We ran r²SCAN on L10 ZnPd (P4/mmm) and found that its 300 K resistivity of 8-nm-wide square nanowires calculated with the r²SCAN functional is 12.1 μΩ-cm.